DFT results

Compound; Space group; Theory; Remark; Result
FeB-type zirconium monosilicide; -; DFT (r2SCAN); -; "transverse speed of sound in a polycrystal 4.204 km/s; elastic Debye temperature 532.3 K"
Sr2Na2AsPO8; Amm2; DFT (r2SCAN); without LO-TO splitting; highest zone-center phonon frequency 1071 cm-1